compound & case & theory & remark & result \\
\hline
Co-terminated fluorite CoSi2(210) with a flat, clean surface & primitive surface cell & PBEsol + Boltzmann transport & the same calculation in r2SCAN missed its lab check on pure metals & diffuseness 1 - p of electron scattering (share of drift momentum lost, 0 if specular) 0.770; added resistivity times thickness per surface of a thick film (averaged over current directions) 13.08 μΩ cm nm; added resistivity times thickness per surface of a thick film (current along [001]) 12.55 μΩ cm nm; added resistivity times thickness per surface of a thick film (current along [1-20]) 13.60 μΩ cm nm; diffuseness 1 - p of electron scattering (share of drift momentum lost, 0 if specular) (before relaxation) 0.729; added resistivity times thickness per surface of a thick film (if it were fully diffuse) 16.98 μΩ cm nm \\
IrAl(110) (CsCl structure type) with a single F atom adsorbed per surface supercell & 101 Å² surface cell & PBEsol + SOC + Boltzmann transport & the same calculation in r2SCAN missed its lab check on pure metals; a wider cell would probably scatter more & diffuseness 1 - p of electron scattering (share of drift momentum lost, 0 if specular) 0.208; added resistivity times thickness per surface of a thick film (averaged over current directions) 9.01 μΩ cm nm; added resistivity times thickness per surface of a thick film (current along [001]) 2.35 μΩ cm nm; added resistivity times thickness per surface of a thick film (current along [1-10]) 15.50 μΩ cm nm; diffuse-scattering cross-section per defect 1.4 Å²; rise in resistivity times thickness over the clean surface's, scaled to one defect per nm² 0.61 μΩ cm nm \\
bcc W(110) roughened by 0.25 monolayer of its own atoms on random lattice sites & mean of 2 samples, 114 Å² surface cell & PBEsol + SOC + Boltzmann transport & the same calculation in r2SCAN missed its lab check & diffuseness 1 - p of electron scattering (share of drift momentum lost, 0 if specular) 0.713; added resistivity times thickness per surface of a thick film (averaged over current directions) 11.24 μΩ cm nm; added resistivity times thickness per surface of a thick film (current along [001]) 13.38 μΩ cm nm; added resistivity times thickness per surface of a thick film (current along [1-10]) 9.08 μΩ cm nm \\
fcc Rh(110) with one adsorbed H atom per cell & 123 Å² surface cell & LAK + Boltzmann transport & the same calculation in r2SCAN missed its lab check & diffuseness 1 - p of electron scattering (share of drift momentum lost, 0 if specular) 0.540; added resistivity times thickness per surface of a thick film (averaged over current directions) 3.21 μΩ cm nm; added resistivity times thickness per surface of a thick film (current along [1-10]) 2.58 μΩ cm nm; added resistivity times thickness per surface of a thick film (current along [001]) 3.84 μΩ cm nm; diffuse-scattering cross-section per defect 2.1 Å²; rise in resistivity times thickness over the clean surface's, scaled to one defect per nm² 0.12 μΩ cm nm \\
C adatom on fcc Ir(111), one per surface cell & 102 Å² surface cell & PBEsol + Boltzmann transport & the same calculation in r2SCAN missed its lab check & diffuseness 1 - p of electron scattering (share of drift momentum lost, 0 if specular) 0.709; added resistivity times thickness per surface of a thick film 4.17 μΩ cm nm; diffuse-scattering cross-section per defect 17.7 Å²; rise in resistivity times thickness over the clean surface's, scaled to one defect per nm² 1.04 μΩ cm nm \\
D022 Al3Hf(112) with a flat, clean surface & primitive surface cell & LAK + Boltzmann transport & the same calculation in r2SCAN missed its lab check on pure metals & diffuseness 1 - p of electron scattering (share of drift momentum lost, 0 if specular) 0.712; added resistivity times thickness per surface of a thick film (averaged over current directions) 18.83 μΩ cm nm; added resistivity times thickness per surface of a thick film (current along [11-1]) 19.90 μΩ cm nm; added resistivity times thickness per surface of a thick film (current along [1-10]) 17.74 μΩ cm nm; diffuseness 1 - p of electron scattering (share of drift momentum lost, 0 if specular) (before relaxation) 0.710; added resistivity times thickness per surface of a thick film (if it were fully diffuse) 26.44 μΩ cm nm \\
I4/mmm Pt2Si(112) with one adsorbed O atom per cell & 137 Å² surface cell & PBEsol + Boltzmann transport & the same calculation in r2SCAN missed its lab check on pure metals & diffuseness 1 - p of electron scattering (share of drift momentum lost, 0 if specular) 0.799; added resistivity times thickness per surface of a thick film (averaged over current directions) 24.11 μΩ cm nm; added resistivity times thickness per surface of a thick film (current along [11-1]) 19.60 μΩ cm nm; added resistivity times thickness per surface of a thick film (current along [1-10]) 28.61 μΩ cm nm; diffuse-scattering cross-section per defect 2.5 Å²; rise in resistivity times thickness over the clean surface's, scaled to one defect per nm² 0.77 μΩ cm nm \\
CsCl-type RuSi(110) with 8.3 O atoms per nm², deposited at random and annealed & mean of 2 samples, 96 Å² surface cell & r2SCAN + Boltzmann transport & this method missed its lab check on pure metals; a wider cell would probably scatter more & diffuseness 1 - p of electron scattering (share of drift momentum lost, 0 if specular) 0.555; added resistivity times thickness per surface of a thick film (averaged over current directions) 18.20 μΩ cm nm; added resistivity times thickness per surface of a thick film (current along [001]) 15.01 μΩ cm nm; added resistivity times thickness per surface of a thick film (current along [1-10]) 21.51 μΩ cm nm \\
thin melt-quenched TaN film on fcc Rh(100) & layer of 43 atoms per nm², mean of 2 samples, 116 Å² surface cell & r2SCAN + Boltzmann transport & this method missed its lab check; a learned potential made the layer & diffuseness 1 - p of electron scattering (share of drift momentum lost, 0 if specular) 0.769; added resistivity times thickness per surface of a thick film 5.12 μΩ cm nm \\
CsCl-type RhAl(110) under a thin melt-quenched TiN layer & layer of 44 atoms per nm², mean of 2 samples, 100 Å² surface cell & LAK + Boltzmann transport & the same calculation in r2SCAN missed its lab check on pure metals; a learned potential made the layer; so thin a layer can crystallize, which makes the result depend on the cell; a wider cell would probably scatter more & diffuseness 1 - p of electron scattering (share of drift momentum lost, 0 if specular) 0.500; added resistivity times thickness per surface of a thick film (averaged over current directions) 14.65 μΩ cm nm; added resistivity times thickness per surface of a thick film (current along [001]) 16.42 μΩ cm nm; added resistivity times thickness per surface of a thick film (current along [1-10]) 13.12 μΩ cm nm \\
Al-terminated C2/m CuAl(001) with one adsorbed O atom per cell & cut with its top layer 0.22 Å above the next (Al) layer, termination variant 1, 146 Å² surface cell, cell with β = 125° & PBEsol + Boltzmann transport & the same calculation in r2SCAN missed its lab check on pure metals; the bare face reconstructs in this cell; includes a change of the whole surface's reconstruction & diffuseness 1 - p of electron scattering (share of drift momentum lost, 0 if specular) 0.815; added resistivity times thickness per surface of a thick film (averaged over current directions) 18.91 μΩ cm nm; added resistivity times thickness per surface of a thick film (current along [010]) 12.34 μΩ cm nm; added resistivity times thickness per surface of a thick film (current along [100]) 25.42 μΩ cm nm; diffuse-scattering cross-section per defect 37.6 Å²; rise in resistivity times thickness over the clean surface's, scaled to one defect per nm² 8.71 μΩ cm nm \\
(001)-oriented MnP-type NiSi surface ending in a layer of Si and carrying one F adatom per simulation cell & cut with its top layer 0.59 Å above the next (Ni) layer, 103 Å² surface cell & r2SCAN + Boltzmann transport & this method missed its lab check on pure metals; the bare face reconstructs in this cell & diffuseness 1 - p of electron scattering (share of drift momentum lost, 0 if specular) 0.447; added resistivity times thickness per surface of a thick film (averaged over current directions) 7.90 μΩ cm nm; added resistivity times thickness per surface of a thick film (current along [010]) 9.24 μΩ cm nm; added resistivity times thickness per surface of a thick film (current along [100]) 6.51 μΩ cm nm; diffuse-scattering cross-section per defect 2.1 Å²; rise in resistivity times thickness over the clean surface's, scaled to one defect per nm² 0.37 μΩ cm nm \\